Formula  Symmetry  Case  Theory  Mean density of states in a window of roughly ±0.2 eV centred on E$_F$ [states/eV per atom]
orthorhombic NiSi (010) surface  #59  11.4 Å film  DFT-r2SCAN  0.346
PbBi  -  (010) film, about 13 Å thick (on the ordered crystal's own axes)  PBE+D3(BJ)  0.498